Computed values

- amorphous ternary oxide containing indium and gallium in a mole ratio of 3 to 1, O atom (bonded to 3 In; to 4 In without the defect; 2.53 Å from the defect) at an O vacancy holding one H (charge -1; as H on metal; the missing O was bonded to 3 In and 1 Ga; nearest metals Ga at 1.6 Å, In at 2.3 Å, In at 2.6 Å, In at 3.0 Å and In at 3.6 Å): LAK on r2SCAN geometries (remark: such values missed their lab check; a learned potential made the glass; it may ionize in a larger cell; metals trap two of the electrons, and in HSE06 such forms are almost never as stable as charge +1) ¹⁷O quadrupole coupling C_Q (eQV_zz/h) 3.63 MHz
- amorphous ternary oxide containing indium and gallium in a mole ratio of 2 to 1, O atom (bonded to 1 In and 2 Ga; 3.09 Å from the defect) at an O vacancy (charge 0; the missing O was bonded to 3 In and 1 Ga; nearest metals In at 1.7 Å, In at 2.0 Å, Ga at 2.2 Å, In at 2.7 Å and Ga at 3.3 Å): HSE06 on r2SCAN geometries (remark: such values missed their lab check; a learned potential made the glass; includes a lasting rearrangement of the glass) ¹⁷O quadrupole coupling C_Q (eQV_zz/h) 4.38 MHz
- low-density non-crystalline InGaZnO4 (mass density 5.24 g/cm³), O atom (bonded to 2 In and 1 Ga; to 1 In, 1 Ga and 1 Zn without the defect; 3.64 Å from the defect) at interstitial H (charge -1; as a hydroxyl; nearest metals Zn at 2.5 Å, Ga at 2.7 Å, In at 2.9 Å, Ga at 3.3 Å and Ga at 3.6 Å): DFT (r2SCAN) (remark: such values missed their lab check; a learned potential made the glass; metals trap two of the electrons, and in HSE06 such forms are almost never as stable as charge +1; includes a lasting rearrangement of the glass; the sign means little, as η is near 1) ¹⁷O quadrupole coupling C_Q (eQV_zz/h) -3.96 MHz, η_Q 0.96
- In-Ga-Zn oxide (amorphous, 4:2:3 metal atomic ratio), O atom (bonded to 1 In and 2 Zn; to 2 In and 2 Zn without the defect; 3.50 Å from the defect) at an O vacancy (charge 0; the missing O was bonded to 1 In, 1 Ga and 1 Zn; nearest metals In at 1.4 Å, Zn at 1.9 Å, Zn at 2.7 Å, Ga at 3.1 Å and In at 3.4 Å): HSE06 on r2SCAN geometries (remark: such values missed their lab check; a learned potential made the glass) ¹⁷O quadrupole coupling C_Q (eQV_zz/h) 3.10 MHz
- amorphous In-Ga-Zn oxide (In:Ga:Zn = 2:1:2), O atom (neighbours Zn at 2.00 Å (which has 4 O), Zn at 2.03 Å (4 O), In at 2.08 Å (4 O), In at 2.20 Å (5 O); 2.93 Å from the defect) at an O vacancy (charge 0; the missing O was bonded to 2 In and 2 Zn; nearest metals Zn at 1.8 Å, In at 1.9 Å, Zn at 2.2 Å, In at 2.5 Å and In at 2.9 Å): LAK on r2SCAN geometries (remark: such values missed their lab check; a learned potential made the glass; it may ionize in a larger cell) ¹⁷O quadrupole coupling C_Q (eQV_zz/h) -2.23 MHz, η_Q 0.88
- amorphous In-Ga-Zn oxide (In:Ga:Zn = 10:1:1), O atom (bonded to 4 In; 3.17 Å from the defect) at an O vacancy (charge +2; the missing O was bonded to 3 In; nearest metals In at 2.1 Å, In at 2.3 Å, In at 2.5 Å, In at 2.9 Å and In at 3.4 Å): DFT (r2SCAN) (remark: such values missed their lab check; a learned potential made the glass) ¹⁷O quadrupole coupling C_Q (eQV_zz/h) 3.66 MHz, η_Q 0.19
- amorphous ternary oxide containing indium and zinc in a mole ratio of 1 to 3, O atom (bonded to 2 In and 2 Zn; 3.64 Å from the defect) at interstitial H (charge -1; as H on metal; nearest metals Zn at 1.7 Å, Zn at 1.8 Å, Zn at 2.5 Å, Zn at 2.6 Å and Zn at 3.0 Å): LAK on r2SCAN geometries (remark: such values missed their lab check; a learned potential made the glass; usually not the lowest form at this charge; includes a lasting rearrangement of the glass; the sign means little, as η is near 1) ¹⁷O quadrupole coupling C_Q (eQV_zz/h) -2.70 MHz
- In-Ga-Zn oxide (amorphous, 3:2:1 metal atomic ratio), O atom (bonded to 2 Ga and 2 Zn; 3.59 Å from the defect) at an O vacancy holding one H (charge -1; as H on metal; the missing O was bonded to 2 In and 2 Ga; nearest metals In at 2.0 Å, In at 2.3 Å, Ga at 2.3 Å, Ga at 2.3 Å and In at 2.9 Å): LAK on r2SCAN geometries (remark: such values missed their lab check; a learned potential made the glass; it may ionize in a larger cell; metals trap two of the electrons, and in HSE06 such forms are almost never as stable as charge +1) ¹⁷O quadrupole coupling C_Q (eQV_zz/h) 2.27 MHz
- In-Ga-Zn oxide (amorphous, 4:1:1 metal atomic ratio), O atom (bonded to 2 In and 1 Ga; 1.66 Å from the defect) at interstitial H (charge +1; as a hydroxyl; nearest metals In at 2.7 Å, In at 2.8 Å, In at 2.9 Å, In at 3.0 Å and In at 3.1 Å): HSE06 on r2SCAN geometries (remark: such values missed their lab check; a learned potential made the glass; includes a lasting rearrangement of the glass) ¹⁷O quadrupole coupling C_Q (eQV_zz/h) 2.97 MHz
- amorphous In-Ga-Zn oxide (In:Ga:Zn = 1:3:2), O atom (bonded to 1 In and 2 Ga at 1.85 to 2.13 Å), defect-free, quenched sample 7: DFT (r2SCAN) (remark: such values missed their lab check; a learned potential made the glass) ¹⁷O quadrupole coupling C_Q (eQV_zz/h) 5.53 MHz, η_Q 0.23
- amorphous ternary oxide containing indium and gallium in a mole ratio of 1 to 2, O atom (neighbours Ga at 1.83 Å (which has 4 O), In at 2.05 Å (5 O), In at 2.14 Å (6 O); 2.39 Å from the defect) at an O vacancy holding two H (charge 0; as two H on metals; the missing O was bonded to 4 Ga; nearest metals Ga at 1.6 Å, Ga at 2.1 Å, Ga at 2.3 Å, Ga at 2.3 Å and Ga at 3.2 Å): DFT (r2SCAN) (remark: such values missed their lab check; a learned potential made the glass) ¹⁷O quadrupole coupling C_Q (eQV_zz/h) 5.39 MHz, η_Q 0.41
- In-Ga-Zn oxide (amorphous, 2:2:1 metal atomic ratio), O atom (bonded to 2 Ga and 1 Zn; 3.88 Å from the defect) at interstitial H (charge -1; as a hydroxyl; nearest metals Zn at 2.5 Å, Ga at 2.5 Å, In at 2.7 Å, Ga at 2.8 Å and Ga at 2.8 Å): HSE06 on r2SCAN geometries (remark: such values missed their lab check; a learned potential made the glass; metals trap two of the electrons, and in HSE06 such forms are almost never as stable as charge +1) ¹⁷O quadrupole coupling C_Q (eQV_zz/h) 5.60 MHz
- amorphous In-Ga oxide (In:Ga = 1:5), O atom (of a hydroxyl; neighbours Ga at 1.89 Å (which has 4 O), Ga at 2.00 Å (5 O); H at 0.967 Å; 0.97 Å from the defect) at interstitial H (charge +1; as a hydroxyl; nearest metals Ga at 2.5 Å, Ga at 2.5 Å, Ga at 2.7 Å, Ga at 2.8 Å and Ga at 3.1 Å): DFT (r2SCAN) (remark: such values missed their lab check; a learned potential made the glass; the sign means little, as η is near 1) ¹⁷O quadrupole coupling C_Q (eQV_zz/h) 7.30 MHz, η_Q 0.96
- amorphous ternary oxide containing gallium and zinc in a mole ratio of 1 to 1, O atom (bonded to 4 Zn; 2.76 Å from the defect) at interstitial H (charge -1; as H on metal; nearest metals Zn at 1.7 Å, Zn at 1.8 Å, Ga at 2.5 Å, Zn at 3.1 Å and Ga at 3.3 Å): HSE06 on r2SCAN geometries (remark: such values missed their lab check; a learned potential made the glass; usually not the lowest form at this charge) ¹⁷O quadrupole coupling C_Q (eQV_zz/h) 1.11 MHz
- amorphous Ga2O3, O atom (bonded to 4 Ga at 1.92 to 2.24 Å), defect-free, quenched sample 2: DFT (r2SCAN) (remark: such values missed their lab check; a learned potential made the glass) ¹⁷O quadrupole coupling C_Q (eQV_zz/h) -2.69 MHz, η_Q 0.64
- In-Ga-Zn oxide (amorphous, 5:1:6 metal atomic ratio), O atom (bonded to 1 In and 2 Zn; 3.56 Å from the defect) at an O vacancy (charge 0; the missing O was bonded to 2 In and 1 Ga; nearest metals Ga at 1.5 Å, In at 1.8 Å, Zn at 3.2 Å, In at 3.3 Å and Zn at 3.4 Å): HSE06 on r2SCAN geometries (remark: such values missed their lab check; a learned potential made the glass; includes a lasting rearrangement of the glass) ¹⁷O quadrupole coupling C_Q (eQV_zz/h) 4.23 MHz
- In-Ga-Zn oxide (amorphous, 2:1:1 metal atomic ratio), O atom (bonded to 1 In and 3 Zn; 2.79 Å from the defect) at an O vacancy holding two H (charge +2; as one H on metal and a hydroxyl; the missing O was bonded to 1 In, 1 Ga and 1 Zn; nearest metals Ga at 1.8 Å, Zn at 2.1 Å, In at 2.1 Å, Ga at 3.0 Å and Zn at 3.6 Å): LAK on r2SCAN geometries (remark: such values missed their lab check; a learned potential made the glass; includes a lasting rearrangement of the glass) ¹⁷O quadrupole coupling C_Q (eQV_zz/h) 2.18 MHz
- amorphous ternary oxide containing indium and zinc in a mole ratio of 1 to 1, O atom (bonded to 1 In and 3 Zn; 3.87 Å from the defect) at interstitial H (charge -1; as H on metal; nearest metals In at 1.8 Å, Zn at 1.9 Å, In at 2.5 Å, In at 2.8 Å and Zn at 2.8 Å): LAK on r2SCAN geometries (remark: such values missed their lab check; a learned potential made the glass; usually not the lowest form at this charge) ¹⁷O quadrupole coupling C_Q (eQV_zz/h) -1.33 MHz
- In-Ga-Zn oxide (amorphous, 2:1:3 metal atomic ratio), O atom (bonded to 1 Ga and 2 Zn; 2.32 Å from the defect) at interstitial H (charge -1; as H on metal; nearest metals In at 1.7 Å, Ga at 2.6 Å, Zn at 2.7 Å, Ga at 2.8 Å and Zn at 3.1 Å): LAK on r2SCAN geometries (remark: such values missed their lab check; a learned potential made the glass; usually not the lowest form at this charge; includes a lasting rearrangement of the glass) ¹⁷O quadrupole coupling C_Q (eQV_zz/h) 5.24 MHz
- amorphous In-Ga-Zn oxide (In:Ga:Zn = 3:1:2), O atom (bonded to 3 In and 1 Ga; 3.66 Å from the defect) at an O vacancy holding two H (charge +2; as one H on metal and a hydroxyl; the missing O was bonded to 1 In, 1 Ga and 2 Zn; nearest metals Zn at 1.7 Å, Ga at 2.0 Å, Zn at 2.1 Å, In at 3.0 Å and Ga at 3.4 Å): DFT (r2SCAN) (remark: such values missed their lab check; a learned potential made the glass; includes a lasting rearrangement of the glass) ¹⁷O quadrupole coupling C_Q (eQV_zz/h) -2.55 MHz, η_Q 0.76
- In-Ga-Zn oxide (amorphous, 1:1:4 metal atomic ratio), O atom (bonded to 1 In, 1 Ga and 1 Zn; 2.80 Å from the defect) at interstitial H (charge -1; as H on metal; nearest metals Zn at 1.6 Å, Zn at 1.7 Å, Zn at 2.9 Å, Ga at 3.2 Å and In at 3.5 Å): HSE06 on r2SCAN geometries (remark: such values missed their lab check; a learned potential made the glass; usually not the lowest form at this charge; includes a lasting rearrangement of the glass) ¹⁷O quadrupole coupling C_Q (eQV_zz/h) 3.84 MHz
- amorphous In-Ga-Zn oxide (In:Ga:Zn = 2:3:1), O atom (of a hydroxyl; neighbours Ga at 2.01 Å (which has 5 O), Ga at 2.10 Å (5 O), Ga at 2.17 Å (5 O); H at 0.969 Å; 0.97 Å from the defect) at an O vacancy holding two H (charge +2; as one H on metal and a hydroxyl; the missing O was bonded to 1 In and 2 Ga; nearest metals Ga at 2.0 Å, In at 2.0 Å, Ga at 2.5 Å, Zn at 3.5 Å and Ga at 3.5 Å): HSE06 on r2SCAN geometries (remark: such values missed their lab check; a learned potential made the glass) ¹⁷O quadrupole coupling C_Q (eQV_zz/h) -5.94 MHz, η_Q 0.46
- amorphous In-Ga-Zn oxide (In:Ga:Zn = 3:1:1), O atom (bonded to 2 In and 1 Ga; 2.79 Å from the defect) at an O vacancy holding one H (charge +1; as H on metal; the missing O was bonded to 3 In and 1 Ga; nearest metals Ga at 2.0 Å, In at 2.3 Å, In at 2.4 Å, In at 2.5 Å and In at 2.9 Å): DFT (r2SCAN) (remark: such values missed their lab check; a learned potential made the glass) ¹⁷O quadrupole coupling C_Q (eQV_zz/h) 4.44 MHz, η_Q 0.83